DFT results

ωB97X-D3(BJ) gives the gas-phase silylation Mo(CH2CHCH2)Cp(CO)2 + SiH4 → Mo(SiH3)Cp(CO)2 + CH3CHCH2 a distance between the Mo and C atoms of the reacting bond in the first reactant of 2.20 angstrom, a first-reactant Mayer bond order for the Mo–C bond that undergoes reaction of 1.98, a q(Mo) (Hirshfeld, reactant 1) of 0.38 e, a H–Si interatomic distance for the bond undergoing reaction in the second reactant of 1.48 angstrom and a BO_Mayer(H–Si) of the reacting bond in reactant 2 of 0.96.

ωB97X-D3(BJ) gives the product complex of the gas-phase protolysis Mo(CH2CHCH2)Cp(CO)2 + HCl → Mo(CH2CHCH2)Cl(CO)2 + CpH (singlet) a r(Mo–C) of the scissile bond of 2.24 angstrom, a Mayer bond order (MBO) of the Mo–C bond cleaved during the reaction of 2.50, a r(H–Cl) of the scissile bond of 2.48 angstrom, a Mayer bond order (MBO) of the H–Cl bond cleaved during the reaction of 0.02, a Mo-Cl bond distance (bond that forms during the reaction) of 2.55 angstrom and a MBO(Mo–Cl) for the bond formed during the reaction of 0.86.

ωB97X-D3(BJ) gives gaseous MoCp2⁺ (quartet, cation of: bis(cyclopentadienyl)molybdenum) a center–ligand internuclear distance R(Mo–C) of 2.321 angstrom and a cyclopentadienyl–molybdenum–cyclopentadienyl angle of 179 deg.

ωB97X-D3(BJ) gives gaseous Mo(CO)2(PMe3)⁻ (doublet, anion of: dicarbonyl(trimethylphosphine)molybdenum) a center–ligand internuclear distance R(Mo–C) of 1.880 angstrom, a r(Mo-P) of 2.289 angstrom, a C–Mo–C valence angle of 86 deg and an angle C-Mo-P of 84 deg.

ωB97X-D3(BJ) predicts that the gas-phase protolysis Mo(CH2CHCH2)Cp(CO)2 + N2H4 → Mo(NH2NH)Cp(CO)2 + CH3CHCH2 has a distance between the Mo and C atoms of the reacting bond in the first reactant of 2.20 angstrom, a first-reactant Mayer bond order for the Mo–C bond that undergoes reaction of 1.98, a q(Mo) (Hirshfeld, reactant 1) of 0.38 e, a H–N interatomic distance for the bond undergoing reaction in the second reactant of 1.02 angstrom and a BO_Mayer(H–N) of the reacting bond in reactant 2 of 0.99.

ωB97X-D3(BJ) predicts that gaseous MoMeF5 (name: pentafluoro(methyl)molybdenum) has a r(Mo-C) of 2.110 angstrom, a shortest Mo–F bond length (central atom to ligand) of 1.833 angstrom, a longest center-to-ligand Mo–F distance of 1.839 angstrom, a min ∠C-Mo-F of 75 deg, a widest C–Mo–F angle of 129 deg and a smallest F–Mo–F bond angle of 80 deg.

r2SCAN predicts that the Mo-C pair (Mo on Cu's site and interstitial C) in Cu in Fm-3m (108-site supercell) has a Mo–C separation in the most stable configuration found of 1.88 angstrom.

ωB97X-D3(BJ) gives the gas-phase protolysis Mo(CH2CHCH2)Cp(CO)2 + N2H4 → Mo(CH2CHCH2)(NH2NH)(CO)2 + CpH a distance between the Mo and C atoms of the reacting bond in the first reactant of 2.29 angstrom, a first-reactant Mayer bond order for the Mo–C bond that undergoes reaction of 1.94, a q(Mo) (Hirshfeld, reactant 1) of 0.38 e, a H–N interatomic distance for the bond undergoing reaction in the second reactant of 1.02 angstrom and a BO_Mayer(H–N) of the reacting bond in reactant 2 of 0.99.